First-principles data

[optB86b-vdW] CaP2Zr (R3m), (11-20) slab, slab thickness = 9.4 Å: ionization potential (IP) = 4.10 eV
[PBEsol] Ba2O6SnTi (Pmm2), substitutional H on the O site (H_O) (site 2 of 5), 8.33% H-doped: a-axis length = 4.080 Å, b-axis length = 8.151 Å, unit-cell edge length c = 4.090 Å, average bond length at the dopant site (2 nearest neighbors) = 2.132 Å, ΔV/V (per-atom volumes) = 1.768 %